DFT results

| Crystal | System | Method | Remark | Core-level W 4f7/2 binding energy (from the Fermi level, calibrated to one measured line) [eV] | Core-level W 4f7/2 binding-energy shift (relative to the substrate's own line) [eV] | Initial-state part of the W 4f7/2 shift (relative to the substrate's own line) [eV] | Final-state (screening) part of the W 4f7/2 shift (relative to the substrate's own line) [eV] |
|---|---|---|---|---|---|---|---|
| p(2×1)-O/W(110) (0.5 ML, threefold hollow) | surface W atom (bonded to H, O and 10 W, and to O of the adsorbate; 1.1 Å below the adsorbate-free surface's top heavy atom) beside the adsorbed product of the step H2O → OH* + H* (H2O dissociates at a bond to H), adsorbate coverage of 0.88 per nm² | r²SCAN ΔSCF on r²SCAN+rVV10 geometries | its lab check passed, but had no case like this; the product may have lower forms | 31.76 | 0.37 | 0.49 | -0.12 |